Computed values

Bi3O2Se3 (space group I4/mmm, No. 139) | r2SCAN+D4 | density 8.21 g/cm³ | energy above competing phases 36 meV/atom
CaLiMgN3Si (space group C2/m, No. 12) | r2SCAN+rVV10 | net magnetic moment 0.00 μB per atom
CaLa3O4Se3 (space group Amm2, No. 38) | r2SCAN | formation energy -2.89 eV per atom
Al5FeMn4(105) (space group P4/mmm, No. 123) | r2SCAN | surface energy 1.57 J/m²
AlGeTc (space group I4mm, No. 107) | r2SCAN | formation energy -0.46 eV per atom
MnNi6Zn (space group P4/mmm), (201) surface | r2SCAN | surface energy 2.00 J/m²
NbTe5 (space group Cmcm, No. 63) | r2SCAN+rVV10 | bulk modulus 22 GPa
CdMgP4Si2 (space group I-4, No. 82) | HSE06 | computed least direct gap 2.12 eV
AsInTeZn (space group R3m, No. 160), carriers: electrons | HSE06 | electron mass in HSE06, in the lightest direction 0.06 mₑ | electron mass in HSE06, in the heaviest direction 0.08 mₑ | assured density-of-states mass of the electrons in HSE06 0.06 mₑ | complexity factor of the electrons in HSE06 0.9 | assured complexity factor of the electrons in HSE06 0.9 | least vertical distance from the electrons' band to the next, near its edge, in HSE06 1.47 eV
LiO6Ru2 (space group P4_2/mnm, No. 136) | r2SCAN | formation energy -1.21 eV per atom
S6Sc5 (space group C2/m, No. 12) | r2SCAN+rVV10 | formation energy -2.25 eV per atom
Cd2GaLiS4 (space group Pmn2_1, No. 31) | r2SCAN | net magnetic moment 0.00 μB per atom
LaNbO12P2S(010) (space group Cc, No. 9) | r2SCAN+rVV10 | surface energy 1.04 J/m²
Au4K2Na (space group R-3m, No. 166) | r2SCAN+rVV10 | net magnetic moment 0.00 μB per atom
Ba3O9Sc4 (space group R-3, No. 148) | HSE06 | computed band gap 5.09 eV
SnTb5Te4 (space group I4/m, No. 87) | r2SCAN+rVV10 (remark: 91% if the elements aren't told apart) | share of the equilibrium shape on its main form of face 56 %
Fe7Ge3 (space group C2/m, No. 12) | r2SCAN | formation energy -0.01 eV per atom
Hf15Ir16La8Pt (space group P-4m2, No. 115) | r2SCAN | net magnetic moment 0.00 μB per atom
Ga12Ho4Pd(111) (space group Im-3m, No. 229) | PET-MAD | adsorption energy of whole N2 by a learned potential, which relaxed the structures -0.48 eV
Fe8Mn (space group I4/mmm, No. 139) | r2SCAN | bulk modulus 147 GPa
Ca2Pt2Si (space group C2/c, No. 15) | r2SCAN | density 8.01 g/cm³ | energy above competing phases -16 meV/atom | cohesive energy 5.12 eV/atom | states at Fermi level 0.42 per eV per atom
Ga15Ir24La8Mn(021) (space group Cmm2, No. 35) | r2SCAN | surface energy 1.75 J/m²
Ag2AuBr6 (space group P2_1/c, No. 14) | r2SCAN+rVV10 | bulk modulus 20 GPa
AlGe3Ni4 (space group Cm, No. 8) | r2SCAN | mean energy of a set of vacancies 1.01 eV
Hf3Zr9O4 (space group R32), (10-10) surface | r2SCAN | surface energy 1.98 J/m²
τ1-Al3Fe3Si2 | r2SCAN | volume 12.5 Å³ per atom
NbPSc (space group Pnma, No. 62) | r2SCAN | volume 17.1 Å³ per atom
FeMn4Sn3 (space group P-31m, No. 162) | r2SCAN | bulk modulus 57 GPa
BaLi2O7Ta2(001) (space group I4/mmm, No. 139) | r2SCAN+rVV10 | ionization potential 6.03 eV
Ca6Li2Tl (space group Fmmm, No. 69) | r2SCAN | shear modulus 16 GPa | Young's modulus 37 GPa
Ni25Si9 (space group P-3, No. 147) | r2SCAN | spin polarisation of the current, negative for the minority spin 0.00 % | lowest plasma frequency of any direction 2.00 eV | highest plasma frequency of any direction 2.47 eV | resistivity times mean free path 19.6 10⁻¹⁶ Ω m² | resistivity times mean free path, along the best axis 17.7 10⁻¹⁶ Ω m² | resistivity times mean free path, along the worst axis 25.2 10⁻¹⁶ Ω m²
Ta5Nb3 (space group P4/mmm), (102) surface | r2SCAN | work function 4.02 eV